amorphous SiO2 surface bearing 4.1 OH groups per nm², reaction [C6H4N3]* + HfCp(NMe2)3 → NMe2* + [C6H4N3]Hf(C5H5)(NMe2)2 (HfCp(NMe2)3 = (cyclopentadienyl)tris(dimethylamido)hafnium) at a full inhibitor layer of benzotriazole (bound by benzotriazole + OH* → C6H4N3* + H2O; 2.1 per nm²), less one molecule per cell,, 1.45 nm² cell, gas at 10 Pa
functional: transition-state theory on HSE06-D3(BJ)//r2SCAN+rVV10
remark: not checked against measurements; an unconfirmed saddle; one patch of a glass that a learned potential made; the reference layer relaxed to a lower form; the slab has a lower form; with estimated vibrations
log10 of the surface reaction rate constant relative to the adsorbed state, k in s⁻¹, T = 250 °C: 1.1